First-principles data

With r²SCAN+rVV10, we obtain for a-Sn₀.₈Zr₀.₁₄Zn₀.₀₆O₁.₉₄ (remark: a learned potential made the glass) a specific heat capacity in the harmonic approximation at 100 K of 0.159 J/(g K), a specific heat capacity in the harmonic approximation at 150 K of 0.240 J/(g K), a specific heat capacity in the harmonic approximation at 200 K of 0.305 J/(g K), a specific heat capacity in the harmonic approximation at 250 K of 0.353 J/(g K), a specific heat capacity in the harmonic approximation at 300 K of 0.388 J/(g K) and a specific heat capacity in the harmonic approximation at 400 K of 0.433 J/(g K).
With r²SCAN+rVV10, we obtain for a-Si₀.₅₄B₀.₃₄C₀.₁₂ (ρ = 2.315 g/cm³) (remark: a learned potential made the glass) a specific heat capacity in the harmonic approximation at 500 K of 1.05 J/(g K) and a specific heat capacity in the harmonic approximation at 600 K of 1.10 J/(g K).
With r²SCAN+rVV10, we obtain for amorphous Ti80Nb14Pb6 oxide (remark: a learned potential made the glass) a specific heat capacity in the harmonic approximation at 500 K of 0.690 J/(g K) and a specific heat capacity in the harmonic approximation at 600 K of 0.715 J/(g K).
Calculations on amorphous Ni36Fe33Si17B14 with r²SCAN (remark: a learned potential made the glass) yield a specific heat capacity in the harmonic approximation at 100 K of 0.243 J/(g K), a specific heat capacity in the harmonic approximation at 150 K of 0.345 J/(g K), a specific heat capacity in the harmonic approximation at 200 K of 0.407 J/(g K), a specific heat capacity in the harmonic approximation at 250 K of 0.445 J/(g K), a specific heat capacity in the harmonic approximation at 300 K of 0.471 J/(g K) and a specific heat capacity in the harmonic approximation at 400 K of 0.499 J/(g K).
Calculations on a-Zr₀.₈₉Ti₀.₁₁O₂ with r²SCAN+rVV10 (remark: a learned potential made the glass) yield a specific heat capacity in the harmonic approximation at 500 K of 0.564 J/(g K) and a specific heat capacity in the harmonic approximation at 600 K of 0.583 J/(g K).
With r²SCAN, we obtain for B₃₀Co₅₉Ta₁₁ metallic glass (remark: a learned potential made the glass) a specific heat capacity in the harmonic approximation at 100 K of 0.175 J/(g K), a specific heat capacity in the harmonic approximation at 150 K of 0.251 J/(g K), a specific heat capacity in the harmonic approximation at 200 K of 0.301 J/(g K), a specific heat capacity in the harmonic approximation at 250 K of 0.334 J/(g K), a specific heat capacity in the harmonic approximation at 300 K of 0.357 J/(g K) and a specific heat capacity in the harmonic approximation at 400 K of 0.385 J/(g K).
Calculations on amorphous Co78Zr15B7 with r²SCAN (remark: a learned potential made the glass) yield a specific heat capacity in the harmonic approximation at 500 K of 0.398 J/(g K) and a specific heat capacity in the harmonic approximation at 600 K of 0.402 J/(g K).
Calculations on amorphous As40Te34Se26 with r²SCAN+rVV10 (remark: a learned potential made the glass) yield a specific heat capacity in the harmonic approximation at 500 K of 0.262 J/(g K) and a specific heat capacity in the harmonic approximation at 600 K of 0.263 J/(g K).
With r²SCAN+rVV10, we obtain for a-Ge₁₇Sb₃₀Se₁₉Te₃₄ (remark: a learned potential made the glass) a specific heat capacity in the harmonic approximation at 500 K of 0.230 J/(g K) and a specific heat capacity in the harmonic approximation at 600 K of 0.231 J/(g K).
With r²SCAN+rVV10, we obtain for a-As₂₉Ge₁₀In₉Se₅₂ (remark: a learned potential made the glass) a specific heat capacity in the harmonic approximation at 100 K of 0.216 J/(g K), a specific heat capacity in the harmonic approximation at 150 K of 0.258 J/(g K), a specific heat capacity in the harmonic approximation at 200 K of 0.278 J/(g K), a specific heat capacity in the harmonic approximation at 250 K of 0.288 J/(g K), a specific heat capacity in the harmonic approximation at 300 K of 0.295 J/(g K) and a specific heat capacity in the harmonic approximation at 400 K of 0.301 J/(g K).
Calculations on a-Al₂O₃-P₂O₅-SiO₂ (28 mol% P₂O₅ and 13.1 mol% SiO₂, balance Al₂O₃) with r²SCAN+rVV10 (remark: a learned potential made the glass) yield a specific heat capacity in the harmonic approximation at 500 K of 0.983 J/(g K) and a specific heat capacity in the harmonic approximation at 600 K of 1.04 J/(g K).
With r²SCAN+rVV10, we obtain for a-Al₂O₃-MgO-B₂O₃-TiO₂ (27.2 mol% MgO, 12.8 mol% TiO₂ and 11.2 mol% B₂O₃, balance Al₂O₃) (remark: a learned potential made the glass) a specific heat capacity in the harmonic approximation at 500 K of 1.02 J/(g K) and a specific heat capacity in the harmonic approximation at 600 K of 1.08 J/(g K).